Q: What does transition-state theory on optB88-vdW//r2SCAN+rVV10 give for the reaction C5H7O2* + H2 → Hacac + H* at a full inhibitor layer of acetylacetone (enol) (bound by Hacac + OH* → C5H7O2* + H2O; 2.8 per nm²) on Cu2O(100) with 5.6 bridging OH per nm² (a model of copper's native oxide) (1.43 nm² cell, gas at 10 Pa) (remark: r2SCAN+rVV10 missed its lab check on layers' densities and losses)?
A: The Arrhenius activation energy for desorption of the gaseous product at 250 °C is 0.64 eV and the lg(k_des/s⁻¹) for gaseous product desorption, T = 250 °C is 11.5.

Q: What does r2SCAN+rVV10 give for perovskite SrTiO3:Ba (1 Ba_Sr per 4 f.u.) ((001) film at -2% biaxial strain, space group Cmm2, pseudocubic axes a ≤ b) (remark: not checked against measurements; for one orientation of the dopants; the cell is polar, so this may be a frozen ferroelectric's response; its symmetry isn't settled; omits the quantum motion that keeps real SrTiO3 non-polar; includes local shifts around the defects)?
A: The ionic polarization P_ion (nominal charges) is 22.7 μC cm⁻².